First-principles data

compound; space group; method; formation energy per atom [eV/atom]
Cu2Ge; Pnma; DFT-r2SCAN; 0.1
Pb7Sb2F20; C2/m; r2SCAN+rVV10; -2.6
AgBr2; P4/nmm; rev-vdW-DF2; -0.1
Ge3Te2; P-3m1; r2SCAN+rVV10; 0.1
LiMgTa2O4F; P-6c2; DFT-r2SCAN; -2.8
AlC6As; P63mc; DFT-r2SCAN; 1.0
KGaSe2; I-4m2; HSE06+D3; -1.1
barium zinc orthosilicate; Pna21; DFT-r2SCAN; -2.8
nickel(II) antimonate; P42/mnm; r2SCAN+U; -1.6
AgMg2ScSe4; Cmmm; r2SCAN+rVV10; -1.4
Mg2RuO4; Fd-3m; DFT-r2SCAN; -1.9
Ti3B2C; Cmcm; r2SCAN+D4; -0.8